compound, space group, system, functional, remark, result
Ga2AlAsSb2, Pm, "Zn_{Ga} center (site 1 of 4), site fraction 1/8", BEEF-vdW, doubtful: it includes the strain energy of another functional's geometry, substitution energy 0.48 eV
TiAl7, C2/m, "neutral Ti_{i} center, supercell of 32 atoms", GGA-PBEsol, doubtful: the result may have an error that comes from the set-up or the analysis, largest shift of a host atom 3.958 Å
Mg2Pd5P2, P4/mmm, "Ag substituting for Pd (14-fold site), 1 in 20", r²SCAN, -, density of states within about 0.4 eV of the Fermi level 0.218 states/eV per atom
MgCo4Ga3, R-3m, "(11-20) surface, 4.0 Å thick film", r²SCAN, -, density of states within about 0.2 eV of the Fermi level 0.623 states/eV per atom; spin polarisation near the Fermi level -32.82 %; largest spin moment on one atom 1.786 μB
TiCo2Pt, P4/mmm, -, r²SCAN, -, density of states within about 0.4 eV of the Fermi level 0.780 states/eV per atom
Ir2CoPt, P4mm, "(110) surface, 7.6 Å film", GGA-PBEsol, -, density of states within about 0.2 eV of the Fermi level 1.530 states/eV per atom; spin polarisation near the Fermi level -11.76 %; largest spin moment on one atom 1.685 μB
Ni2CuIn, I4/mmm, "(100) surface, 3.8 Å thick film", optB88-vdW, -, surface energy 1.59 J/m2
Ta2NbSiC4, P3m1, "P_{C} center (next to 1 Nb and 3 Ta), site fraction 1/16", r2SCAN+SOC, -, density of states within about 0.4 eV of the Fermi level 0.364 states/eV per atom
Ge2BiSb3Te8, Cm, -, r2SCAN+rVV10, -, lattice constant a 7.382 Å; lattice constant b 4.262 Å; lattice constant c 28.15 Å
HfPt2S2Se4, P3m1, "neutral V_{S} center (next to 3 Hf), 36-site supercell, all Δμ = 0 relative to the elemental phases", LDA, doubtful: it includes the strain energy of another functional's geometry, formation energy 4.43 eV
RhAsS, Pmn21, "(100) surface, 9.1 Å thick film", GGA-PBEsol, -, work function 5.05 eV
La4CuPdSn8, Cm, -, GGA-PBEsol, -, density of states within about 0.4 eV of the Fermi level 0.403 states/eV per atom; energy of mixing from La2CuSn4 and La2PdSn4 in the Amm2 structure -2.355 meV/atom